Computed values

PBE0-D3(BJ)//ωB97X-D3(BJ) run on the gas-phase silylation SiBr4 + SiH4 → SiH3SiBr3 + HBr (remark: not checked against measurements) finished: molar reaction enthalpy ΔrH at T = 298 K = 63.8 kJ/mol
optB88-vdW//rev-vdW-DF2 run on adsorbed NH₃ on the iridium (111) surface already bearing 1.9 methylcyclopentadienyl groups per square nanometer, 1.61 nm² of surface per periodic cell (remark: the same calculation in rev-vdW-DF2 missed its lab check on clean surfaces; the clean surface's cell may differ in width) finished: ΔΔE_ads vs. clean surface (positive = weaker binding) = 0.47 eV
rev-vdW-DF2 run on 4-atom Co nanocluster on adsorbate-free beta-Si₃N₄(0001), adsorbed without reacting with the surface (remark: the same calculation in r2SCAN+rVV10 missed its lab check; an atom lies within the surface; the surface is metastable, as it has a lower form) finished: energy of the heaped or upright form less the flat-lying form = 0.39 eV
vdW-DF2 run on SF4 adsorbed on bare NiSi(010), in the setting Pnma, whose b is the shortest axis, coverage 0.89 per nm², intact (remark: the thin slab distorts; the surface is metastable, as it has a lower form; at best metastable, as a reacted form is lower in r2SCAN+rVV10) finished: shortest bond from adsorbate F to surface Ni = 2.05 Å
transition-state theory on rev-vdW-DF2//r²SCAN+rVV10 run on clean (110) facet of W, reaction Mo(CO)6 → Mo(CO)5* + CO* at a full inhibitor layer of methanesulfonic acid (bound by MeSO3H → CH3SO3* + ½ H2; 6.1 per nm²), surface cell area 1.48 nm², p = 10 Pa (remark: not checked against measurements; from a constrained structure, not a true saddle; the final products' energy is unknown; with estimated vibrations) finished: log10 of the net rate per site in s⁻¹ at 150 °C, for this reaction in the absence of competing ones = -93.6, log10 of the net rate per site in s⁻¹ at 250 °C, for this reaction in the absence of competing ones = -76.2, log10 of the net rate per site in s⁻¹ at 350 °C, for this reaction in the absence of competing ones = -64.4
DFT-PBEsol run on AlN(0001) surface with 75% of the surface Al sites terminated by NH₂ and 25% by NH₃, band of the antisymmetric deformation of NH3 bonded to Al (mixed with the scissor of NH2 bonded to Al; 7 modes per cell), cell covering 1.0 square nanometres (remark: the slab has an unscreened polarization field) finished: intensity-weighted band center in the harmonic approximation = 1580 1/cm
ωB97M-V/SMD//B3LYP-D4 run on first transition state in the aqueous cleavage of the Zr-O bond of Zr(OH)3-OSi(OH)3 (a cluster model of a silicate of Zr) by HF2⁻, 3 further explicit waters, etchant at 1 mol/L, a path on which the metal first binds the new group; at this point: Zr-F forms finished: Wiberg bond index (WBI) for the Zr-O bond to the departing group = 0.70, intrinsic atomic orbital partial charge on the central zirconium atom = 1.74 e, IAO atomic charge on the departing O atom = -0.98 e, Wiberg bond order of the Zr–F bond being formed = 0.09
ωB97M-V/SMD//B3LYP-D4 run on third transition state in the aqueous cleavage of the Si-N bond of Si(OSiH3)2(NH2)-NHSiH3 (a cluster model of silicon oxynitride) by HF2⁻, 3 further explicit waters, etchant at 1 mol/L, associative path; at this point: H transfer finished: Wiberg bond index (WBI) for the Si-N bond to the departing group = 0.51, intrinsic atomic orbital partial charge on the central silicon atom = 1.84 e, IAO atomic charge on the departing N atom = -1.04 e
r²SCAN+rVV10 run on unsupported 6-cation-layer ZrO₂ (010) slab cleaved from the monoclinic P21/c phase, 2 O adsorbed as peroxide per 27 Å² cell on each surface (remark: the same calculation in HSE06 missed its lab check; the k-mesh can miss a band edge) finished: E_vac − E_VBM(bulk) averaged over both surfaces = 8.21 eV
HSE06 (partly with r²SCAN force constants) + T-matrix and Boltzmann transport run on ZB indium phosphide, H-for-P substitution, uncharged defect, hydrogen relaxed away from the ideal site, effectively an interstitial with an adjacent vacancy (remark: the same calculation in r2SCAN missed its lab check) finished: κ_lat(300 K) at a defect concentration of 1×10¹⁷ cm⁻³ = 70.7 W m⁻¹ K⁻¹, phonon thermal conductivity at room temperature and a defect density of 1 × 10¹⁸ cm⁻³ = 63.6 W m⁻¹ K⁻¹, phonon thermal conductivity at room temperature and a defect density of 1 × 10¹⁹ cm⁻³ = 41.0 W m⁻¹ K⁻¹, lattice heat conductivity for 1 × 10²⁰ defects per cubic centimetre at room temperature = 18.6 W m⁻¹ K⁻¹, lattice thermal conductivity at room temperature for a defect concentration of 1 × 10²¹ cm⁻³ = 7.68 W m⁻¹ K⁻¹
DD-RSH-CAM run on monoclinic HfO2 (P21/c), C on O's site, on the 4e site with 3 Hf + 1 O neighbours at a mean 2.19 Å finished: (+4/+3) defect level above the top of the valence band = 3.16 eV, (+4/+3) defect level below the bottom of the conduction band = 3.63 eV, (-1/-2) defect level above the top of the valence band = 4.38 eV, (-1/-2) defect level below the bottom of the conduction band = 2.41 eV
LC-ωPBE-D3(BJ)/SMD//B3LYP-D4 with no outer waters run on the aqueous equilibrium [Si(OH)4] + C4H6O6 ⇌ [Si(C4H5O6)(OH)3] + H2O, ligand, in any protonation state: L-tartrate (remark: not checked against measurements, and ωB97M-V/SMD's mean absolute error on binding constants is 8.1 log units) finished: log_10 K (25 °C) = -1.7
PBEsol + Landauer transport run on asymmetric 48.9° grain boundary (1 -4 0)/(-10 -2 7) (Σ51) in bcc Ta (remark: the same calculation in r2SCAN missed its lab check; a lower structure may exist; may depend on the cell's size; a form of nearly equal energy has another resistance) finished: specific resistance = 1.05 fΩ m², electron reflection coefficient R (mean), (1 4̄ 0) side incidence = 65.7 %, electron reflection coefficient R (mean), (1̄0 2̄ 7) side incidence = 64.9 %, Landauer conductance divided by cross-sectional area = 0.6208 ×10¹⁵ S/m²
DFT-PBEsol run on wurtzite BeO containing 25 at.% magnesium relative to total cations, fully relaxed, single Be₃₆Mg₁₂O₄₈ SQS (remark: not checked against measurements) finished: √(C33^D/ρ) = 10.29 km/s
PBE0-D3(BJ)//ωB97X-D3(BJ) run on gas-phase dissociative ionization e⁻ + EtNH2 → NHEt⁺ (rearranged) + H + 2 e⁻, parent molecule: ethylamine finished: reaction threshold energy from thermochemistry at 0 K = 9.43 eV
transition-state theory with Eckart tunneling on ωB97M-V//ωB97X-D3(BJ) run on vapor-phase ligand metathesis of TiF₄ with SiCl₄ giving TiClF₃ and SiCl₃F (remark: not checked against measurements) finished: log10 of the reaction efficiency k/k_coll at 100 °C in the high-pressure limit = -15.6, log10 of the reaction efficiency k/k_coll at 200 °C in the high-pressure limit = -13.3, log10 of the reaction efficiency k/k_coll at 300 °C in the high-pressure limit = -11.8, log10 of the reaction efficiency k/k_coll at 400 °C in the high-pressure limit = -10.7
r²SCAN+rVV10 with HSE06 band edges + a hydrogenic model with r²SCAN's band mass run on zinc-blende gallium antimonide (F4̄3m, #216), Zn-for-Ga substitution, at the chemical-potential limit giving the lowest formation energy, Δμ(Zn) = 0 eV, Δμ(Ga) = -0.3 eV (elemental references) (remark: an unsure finite-size correction; not checked against measurements) finished: charge-state 0 formation energy (EF at the VB maximum) = 0.29 eV
r²SCAN+rVV10 run on anatase TiO₂ with 1 Ti replaced by Mg plus 1 Mg interstitial per 8 f.u., lowest in energy of the arrangements tried, cell shape and volume relaxed, space group P1 (remark: not checked against measurements) finished: CN_eff(Mg) = 5.4, Δr_max(O) from the ideal site = 0.16 Å
HSE06 on r²SCAN geometries run on amorphous InGaZnO4 of low density (4.75 g/cm³), O atom (bonded to 3 In and 1 Ga; 3.04 Å from the defect) at an O vacancy holding one H (charge -1; as H on metal; the missing O was bonded to 1 In, 1 Ga and 1 Zn; nearest metals In at 1.7 Å, Zn at 1.8 Å, Ga at 2.3 Å, In at 3.7 Å and In at 4.2 Å) (remark: such values missed their lab check; a learned potential made the glass; metals trap two of the electrons, and in HSE06 such forms are almost never as stable as charge +1) finished: NQCC C_Q for ¹⁷O = -2.81 MHz
transition-state theory on HSE06-D3(BJ)//r²SCAN+rVV10 run on amorphous TiO2 with 4.1 OH per nm², reaction O-H* + Ru(PhEt)(Et-chd) → O-Ru(Et-chd)(PhEt·H)* (Ru(PhEt)(Et-chd) = (1-ethyl-1,4-cyclohexadiene)(ethylbenzene)ruthenium), 1.46 nm² cell, gas at 10 Pa (remark: r2SCAN+rVV10 missed its lab check on sticking probabilities; a higher saddle may lie on the way; a lower path may exist; crowded by its periodic images; one patch of a glass that a learned potential made; the product can fall back, so it assumes a further step that takes 1 s; the saddle covers only part of the step; with estimated vibrations) finished: log10 of the net rate per site in s⁻¹ at 150 °C, for this reaction in the absence of competing ones = -6.4, log10 of the net rate per site in s⁻¹ at 250 °C, for this reaction in the absence of competing ones = -5.6, log10 of the net rate per site in s⁻¹ at 350 °C, for this reaction in the absence of competing ones = -6.8, log10 of the net rate per site in s⁻¹ at 450 °C, for this reaction in the absence of competing ones = -8.1
RPBE//r²SCAN+rVV10 run on (111) surface of silicon with one H atop every top-layer Si atom, etch step (*Si)SiHF2 → *SiH + SiF2(g) (SiF2 leaving), simulation cell with a 1.15 nm² cross-section parallel to the surface (remark: r2SCAN+rVV10 missed its lab check on barriers) finished: activation energy = 2.17 eV, reverse barrier from the adsorbed products = 0.90 eV
PBE0-D3(BJ)/SMD//B3LYP-D4 with no outer waters run on aqueous conversion of C8H5O4⁻ (singlet, protonated at carboxyl O) to C8H5O4⁻ (singlet, closed by a hydrogen bond from an acidic OH to another of its oxygens, protonated at carboxyl O), ligand, in any protonation state: phthalate (remark: not checked against measurements) finished: standard-state Gibbs free energy change (25 °C) = -28.4 kJ/mol
r²SCAN on HSE06 geometries run on bixbyite indium(III) oxide (Ia3̄, #206), interstitial N, charge 0, spin 1/2, about C1 symmetry, nucleus: O with 1 N at 1.34 Å and 2 In at 2.07 to 2.34 Å, part of the defect, 1.34 Å from the atom with the most spin finished: oxygen-17 quadrupole coupling constant (QCC) = -10.5 MHz, Voronoi spin population of the atom = 0.343 electrons
ωB97M-V//ωB97X-D3(BJ) run on gaseous Ca(OH)2, name: dihydroxocalcium (remark: not checked against measurements) finished: VIE = 9.80 eV, adiabatic IE = 8.89 eV, AEA = 0.20 eV, vertical electron detachment energy of the anion = 0.34 eV